a zero-bias MIM junction of FE HfO2(001) (Pca2_1) with W(110) on both sides (8 cation planes thick, bcc W strained to fit the film, abrupt single-domain model, polarization counted from cubic fluorite, with 1 O added for each outermost cation at its top interface, polarized toward the top interface, planes counted from the interface that the polarization points away from) was studied in r2SCAN+rVV10 (remark: not checked against measurements), where its cation ⟨q_Bader⟩ in cation layer 1 equals 2.43 e, its cation ⟨q_Bader⟩ in cation layer 2 equals 2.65 e, its cation ⟨q_Bader⟩ in cation layer 3 equals 2.66 e, its cation ⟨q_Bader⟩ in cation layer 4 equals 2.65 e, its cation ⟨q_Bader⟩ in cation layer 5 equals 2.66 e and its cation ⟨q_Bader⟩ in cation layer 6 equals 2.65 e.

Within r2SCAN+rVV10, a wurtzite Al0.67Sc0.33N(0001) thin-film capacitor with its top and bottom Ir(111) electrodes shorted together (8 cation planes thick, ordered alloy with zigzag chains of the rarer cation, fcc Ir strained to fit the film, abrupt single-domain model, polarized from bottom to top, with one N vacancy in the outermost layer at the bottom interface, one per 55 Å², neutral cell, planes counted from the interface that the polarization points away from) (remark: not checked against measurements) is found to have a cation ⟨q_Bader⟩ in cation layer 1 of 2.17 e, a cation ⟨q_Bader⟩ in cation layer 2 of 2.23 e, a cation ⟨q_Bader⟩ in cation layer 3 of 2.23 e, a cation ⟨q_Bader⟩ in cation layer 4 of 2.23 e, a cation ⟨q_Bader⟩ in cation layer 5 of 2.23 e and a cation ⟨q_Bader⟩ in cation layer 6 of 2.23 e.

a wurtzite AlN(0001) thin-film capacitor with its top and bottom Pt(111) electrodes shorted together (8 cation planes thick, fcc Pt strained to fit the film, single domain, with 1/3 F added for each outermost cation at its top interface, polarized away from the top interface, planes counted from the interface that the polarization points away from) was studied in r2SCAN+rVV10 (remark: not checked against measurements; an interface reacted), where its cation ⟨q_Bader⟩ in cation layer 1 equals 2.41 e, its cation ⟨q_Bader⟩ in cation layer 2 equals 2.40 e, its cation ⟨q_Bader⟩ in cation layer 3 equals 2.40 e, its cation ⟨q_Bader⟩ in cation layer 4 equals 2.40 e, its cation ⟨q_Bader⟩ in cation layer 5 equals 2.40 e and its cation ⟨q_Bader⟩ in cation layer 6 equals 2.40 e.

a polar Pca2_1 HfO2(001) slab between the Ti faces of two TiN(111) electrodes shorted together (8 cation planes thick, rock-salt TiN strained to fit the film, abrupt single-domain model, polarization counted from cubic fluorite, with 1/2 O removed and 1/2 F added for each outermost cation at its top interface, polarized away from the top interface, planes counted from the interface that the polarization points away from) was studied in r2SCAN+rVV10 (remark: not checked against measurements), where its cation ⟨q_Bader⟩ in cation layer 1 equals 2.14 e, its cation ⟨q_Bader⟩ in cation layer 2 equals 2.65 e, its cation ⟨q_Bader⟩ in cation layer 3 equals 2.66 e, its cation ⟨q_Bader⟩ in cation layer 4 equals 2.66 e, its cation ⟨q_Bader⟩ in cation layer 5 equals 2.66 e and its cation ⟨q_Bader⟩ in cation layer 6 equals 2.65 e.

Within r2SCAN+rVV10, a shorted capacitor of polar (Pca21) ZrO2 (001) between W(110) electrodes (8 cation planes thick, bcc W strained to fit the film, abrupt single-domain model, polarization counted from cubic fluorite, with 1/2 N added for each outermost cation at its top interface, polarized away from the top interface, planes counted from the interface that the polarization points away from) (remark: not checked against measurements) is found to have a cation ⟨q_Bader⟩ in cation layer 1 of 2.55 e, a cation ⟨q_Bader⟩ in cation layer 2 of 2.68 e, a cation ⟨q_Bader⟩ in cation layer 3 of 2.68 e, a cation ⟨q_Bader⟩ in cation layer 4 of 2.68 e, a cation ⟨q_Bader⟩ in cation layer 5 of 2.68 e and a cation ⟨q_Bader⟩ in cation layer 6 of 2.68 e.

the short-circuited Rh/o-Hf0.5Zr0.5O2/Rh heterostructure (polar Pca2_1 phase, all layers (111)-oriented) (6 cation planes thick, ordered alloy, fcc Rh strained to fit the film, abrupt single-domain model, polarization counted from cubic fluorite, with 1/2 O added and 1/2 H added for each outermost cation at its top interface, polarized toward the top interface, planes counted from the interface that the polarization points away from) was studied in r2SCAN+rVV10 (remark: not checked against measurements), where its cation ⟨q_Bader⟩ in cation layer 1 equals 2.59 e, its cation ⟨q_Bader⟩ in cation layer 2 equals 2.67 e, its cation ⟨q_Bader⟩ in cation layer 3 equals 2.67 e, its cation ⟨q_Bader⟩ in cation layer 4 equals 2.67 e, its cation ⟨q_Bader⟩ in cation layer 5 equals 2.67 e and its cation ⟨q_Bader⟩ in cation layer 6 equals 2.63 e.

a shorted capacitor of wurtzite Al0.67Sc0.33N (0001) on Pt(111) and under Nb-ended NbN(111) (8 cation planes thick, ordered alloy with zigzag chains of the rarer cation, fcc Pt and rock-salt NbN strained to fit the film, abrupt single-domain model, polarized toward the top interface, planes counted from the interface that the polarization points away from) was studied in r2SCAN+rVV10 (remark: not checked against measurements; the top electrode is strained by up to 5.0%), where its cation ⟨q_Bader⟩ in cation layer 1 equals 2.23 e, its cation ⟨q_Bader⟩ in cation layer 2 equals 2.23 e, its cation ⟨q_Bader⟩ in cation layer 3 equals 2.23 e, its cation ⟨q_Bader⟩ in cation layer 4 equals 2.23 e, its cation ⟨q_Bader⟩ in cation layer 5 equals 2.23 e and its cation ⟨q_Bader⟩ in cation layer 6 equals 2.23 e.